We ran DFT (r2SCAN) on trigonal ZnMnS$_2$ (P3m1, No. 156) and found that its maximum local moment m$_{max}$ is 4.12 μ_B, its J$_s$ is 0.00 T and its magnetic energy difference ΔE = E$_{other}$ − E$_{FM}$ (lowest-energy other order) is -129 meV per magnetic atom.

When monoclinic P$_2$Te$_3$ (C2/m, No. 12) is calculated with r²SCAN+rVV10, the average volume per atom is 27.8 Å³ per atom.

We ran DFT (r2SCAN) on a (101) slab of monoclinic CrMnSi$_2$ (P2$_1$, No. 4) and found that its surface energy per unit area is 1.99 J m-2.

When monoclinic In$_5$As$_3$S$_3$ (Cm, No. 8) is calculated with r²SCAN+rVV10, the net magnetization is 0.00 μ_B/atom.

We ran r²SCAN+DMFT at 600 K with a fixed double counting, paramagnetic on hexagonal Y$_2$FeIr$_3$ (P6$_3$/mmc, No. 194) (double counting: fixed, kelvin: 600) and found that its charge gap of the paramagnetic DMFT solution is 0.0 eV.

When monoclinic Cu$_2$MgSiTeSe$_3$ (Cm, No. 8) is calculated with DFT (r2SCAN), the average volume per atom is 23.3 Å³ per atom.

When tetragonal Sc$_2$Ni$_2$Sn (P4/mbm, No. 127) is calculated with DFT (r2SCAN), the modulus of rigidity is 44 GPa and the Young's modulus is 116 GPa.

When orthorhombic KGe$_2$N$_3$ (Cmc2$_1$, No. 36) is calculated with hybrid DFT (HSE06), the calculated electronic band gap is 3.29 eV.